First-principles data

Compound, Symmetry, System, Theory, Remark, Result
MnFeNi4Si2, P4/mmm, -, PBEsol+DMFT, -, largest lasting moment of a d shell in the paramagnet 3.011 μB; largest instantaneous moment of a d shell 3.266 μB
Y2SrSe4, "P2/m, monoclinic", -, hybrid DFT (HSE06), -, computed band gap 2.11 eV
NiCo2Fe2Ir, "P21, monoclinic", 2 + 2 superlattice, DFT (r2SCAN), doubtful: it includes the strain energy of another functional's geometry, energy of formation 0.00 eV/atom
zinc-blende ScN, F-43m, -, DFT (r2SCAN), -, shear modulus (Hill average) 47.39 GPa; Young's modulus (Hill average) 128.5 GPa; elastic constant C11 180.5 GPa; elastic constant C12 132.4 GPa; elastic constant C44 74.37 GPa; Poisson's ratio (Hill average) 0.356
Ca6SiGeO2, "P4/mmm, tetragonal", 1 + 1 superlattice, DFT (PBEsol), -, volume 20.3 Å³/atom
InAlRh2, "Fm-3m, cubic", 1 + 1 superlattice, DFT (r2SCAN), -, density 9.641 g/cm³; mean distance to the nearest neighbour 2.689 Å; lattice constant a 6.210 Å; mean distance from In to its 8 nearest neighbours 2.689 Å; mean distance from Al to its 8 nearest neighbours 2.689 Å
AlInB4, Pmmm, 1 + 1 superlattice, DFT (LDA), -, density of states within about 0.4 eV of the Fermi level 0.156 states/eV per atom
NbTaY2O8, "P2/c, monoclinic", 2 + 2 superlattice, DFT (r2SCAN), -, computed band gap 4.18 eV
BiTa2Zr4Sb, "P4/mmm, tetragonal", 2 + 2 superlattice, PET-MAD-S 1.6 (machine-learned potential), -, energy of formation -0.28 eV/atom
KAgBr2, Pmmm, 3 + 3 superlattice, DFT (PBEsol), -, mean electronic relative permittivity 3.953; long-wavelength refractive index (mean over directions) 1.988
SnY2Ge, "C2/m, monoclinic", 4 + 4 superlattice, MACE-MPA-0 (machine-learned potential), -, volume 25.3 Å³/atom
GaFeMn2, "P4/mmm, tetragonal", -, vdW-DF, -, density of states within about 0.4 eV of the Fermi level 0.858 states/eV per atom; spin polarisation near the Fermi level 11.37 %; largest spin moment on one atom 1.938 μB
Ga4Au2ReFe, "P2/m, monoclinic", 2 + 2 superlattice, DFT (PBEsol), -, energy of formation -0.02 eV/atom
MgLa2CoCd, P4/mmm, -, DFT (r2SCAN), -, volume 27.3 Å³/atom
MoTaO4, P2/m, -, r2SCAN+D3(BJ), -, computed band gap 0.48 eV
RhPtCa2Si2, "P-4m2, tetragonal", 1 + 1 superlattice, hybrid DFT (HSE06), -, density of states within about 0.4 eV of the Fermi level 0.347 states/eV per atom